Computed values

Task: estimate the transition-state theory on rev-vdW-DF2//r2SCAN+rVV10 result for the reaction [C8H18O3P]H* + HfCl4 → [C8H18O3P]HfCl3* + HCl at a full inhibitor layer of octylphosphonic acid (bound by OctPO3H2 → PC8H18O3* + ½ H2; 5.4 per nm²) on clean tungsten (110) surface (1.48 nm² periodic slab, gas held at 10 Pa) (remark: not checked against measurements; from a constrained structure, not a true saddle; the final products' energy is unknown; with estimated vibrations).
Answer: base-10 logarithm of the per-site net rate in s⁻¹ at 150 °C, assuming no competing reactions -51.4, base-10 logarithm of the per-site net rate in s⁻¹ at 250 °C, assuming no competing reactions -41.9 and base-10 logarithm of the per-site net rate in s⁻¹ at 350 °C, assuming no competing reactions -35.4

Task: estimate the transition-state theory on r2SCAN+rVV10 result for the reaction Mo(cht)(CO)3 → Mo(cht)(CO)2* + CO* (Mo(cht)(CO)3 = tricarbonyl(cycloheptatriene)molybdenum) at a full inhibitor layer of aniline (bound by aniline → C6H6N* + ½ H2; 4.5 per nm²) on bare TiN(100) surface (1.78 nm² periodic slab, gas held at 10 Pa) (remark: not checked against measurements; from a constrained structure, not a true saddle; the final products' energy is unknown; the inhibitors move aside, over an unknown barrier; with estimated vibrations).
Answer: base-10 logarithm of the per-site net rate in s⁻¹ at 150 °C, assuming no competing reactions -54.2, base-10 logarithm of the per-site net rate in s⁻¹ at 250 °C, assuming no competing reactions -44.5 and base-10 logarithm of the per-site net rate in s⁻¹ at 350 °C, assuming no competing reactions -37.8

Task: estimate the transition-state theory on rev-vdW-DF2//r2SCAN+rVV10 result for the reaction [C6H6N]H* + Ru(EtCp)2 → [C6H6N]Ru(EtCp)* + EtCpH (Ru(EtCp)2 = bis(ethylcyclopentadienyl)ruthenium) at a full inhibitor layer of aniline (bound by aniline → C6H6N* + ½ H2; 4.0 per nm²), less one molecule per cell, on O-precovered Ru(0001) (θ = 0.25 ML, hcp hollows, 2×2 structure) (1.76 nm² periodic slab, gas held at 10 Pa) (remark: not checked against measurements; with estimated vibrations).
Answer: log10[k(250 °C)/s⁻¹] for the adsorbed precursor state reacting -6.4

Task: estimate the transition-state theory on HSE06-D3(BJ)//r2SCAN+rVV10 result for the reaction O-H* + HfCl4 → O-HfCl3* + HCl at a full inhibitor layer of benzotriazole (bound by benzotriazole + OH* → C6H4N3* + H2O; 4.2 per nm²), less one molecule per cell, on amorphous HfO2 with 6.7 OH per nm² (1.19 nm² cell, gas at 10 Pa) (remark: not checked against measurements; an unconfirmed saddle; one patch of a glass that a learned potential made; with estimated vibrations).
Answer: Arrhenius activation energy of the reaction from the adsorbed state at 250 °C 0.92 eV, log10[k(250 °C)/s⁻¹] for the adsorbed precursor state reacting 4.2 and log10 of the reactive sticking coefficient at 250 °C -4.1

Q: What does transition-state theory on r2SCAN+rVV10 give for (1-ethyl-1,4-cyclohexadiene)(ethylbenzene)ruthenium adsorbed on a full inhibitor layer of acetylacetone (enol) (bound by Hacac → C5H7O2* + ½ H2; 2.7 per nm²) on bare Cu(111) (1.48 nm² cell, gas at 10 Pa) (remark: not checked against measurements; with estimated vibrations)?
A: The log10(equilibrium coverage) of the molecularly adsorbed species at 250 °C, as a fraction of sites and with reactions neglected is -9.3.

Q: What does transition-state theory on rev-vdW-DF2//r2SCAN+rVV10 give for HfCl4 adsorbed on a full inhibitor layer of (dimethylamino)dimethyl(octyl)silane (bound by SiMe2(nOct)(NMe2) + H* → SiC10H23* + C2H7N; 2.8 per nm²), less one molecule per cell, on amorphous SiO₂ with 4.1 OH/nm² (1.45 nm² periodic slab, gas held at 10 Pa) (remark: not checked against measurements; one patch of a glass that a learned potential made; the reference layer relaxed to a lower form; the slab has a lower form; with estimated vibrations)?
A: The log10(equilibrium coverage) of the molecularly adsorbed species at 250 °C, as a fraction of sites and with reactions neglected is -6.4.

Q: What does transition-state theory on optB88-vdW//r2SCAN+rVV10 give for the reaction Ru(PhEt)* + H2 → Ru(H2)* + PhEt on amorphous MoO3 with 4.1 OH per nm² (a model of molybdenum's native oxide), carrying the product of Ru(PhEt)(Et-chd) → Ru(PhEt)* + Et-chd (1.46 nm² periodic slab, gas held at 10 Pa) (remark: not checked against measurements; a lower path may exist; from a constrained structure, not a true saddle; its electronic state is in doubt; one patch of a glass that a learned potential made; the precursor's own reaction is doubtful; with estimated vibrations)?
A: The log10 of the reactive sticking coefficient at 250 °C is -9.3.

Task: estimate the transition-state theory on HSE06-D3(BJ)//r2SCAN+rVV10 result for the reaction Si-H* + HfCl4 → Si-Cl* + HfHCl3 on H-passivated Si(110) with a single H bonded to every outermost Si atom (1.25 nm² periodic slab, gas held at 10 Pa) (remark: r2SCAN+rVV10 missed its lab check on sticking probabilities).
Answer: base-10 logarithm of the per-site net rate in s⁻¹ at 150 °C, assuming no competing reactions -10.5, base-10 logarithm of the per-site net rate in s⁻¹ at 250 °C, assuming no competing reactions -8.5, base-10 logarithm of the per-site net rate in s⁻¹ at 350 °C, assuming no competing reactions -7.2 and base-10 logarithm of the per-site net rate in s⁻¹ at 450 °C, assuming no competing reactions -6.2

Q: What does r2SCAN+rVV10 give for the reaction C4H12NOSi* + H* → C4H13NOSi at a full inhibitor layer of bis(dimethylamino)dimethylsilane (bound by SiMe2(NMe2)2 + H* → SiC4H12N* + C2H7N; 2.8 per nm²) on wurtzite CoO(0001) with 5.7 bridging OH per nm² (a model of cobalt's native oxide) (1.40 nm² cell) (remark: the saddle may be that of another motion)?
A: The H–O separation at the saddle point for the bond that forms is 0.97 Å, the dTS(O–H) of the bond cleaved in the reaction is 3.70 Å, the shorter of the two scissile oxygen–cobalt bond distances at the transition state is 2.15 Å, the oxygen–cobalt distance in the transition state for the longer of the two such bonds broken in the reaction is 3.02 Å, the lower bound for the imaginary normal-mode frequency of the first-order saddle point is 275 cm^-1 and the ZPE contribution to the barrier height is -0.03 eV.

Q: What does optB88-vdW//r2SCAN+rVV10 give for the reaction O-H* + MoO2Cl2 → O-MoO2Cl* + HCl at a full inhibitor layer of (dimethylamino)dimethyl(3,3,3-trifluoropropyl)silane (bound by SiMe2(C2H4CF3)(NMe2) + H* → SiC5H10F3* + C2H7N; 1.8 per nm²), less one molecule per cell, on amorphous Al2O3 with 7.2 OH per nm² (1.11 nm² cell) (remark: not checked against measurements; one patch of a glass that a learned potential made; the slab has a lower form)?
A: The apparent activation energy relative to the separated reactants is -0.71 eV, the activation energy Ea referenced to the adsorbed state is 0.81 eV, the energy of the adsorbed products relative to the separated reactants is -0.99 eV and the reaction energy from the separated reactants to the separated products is -0.81 eV.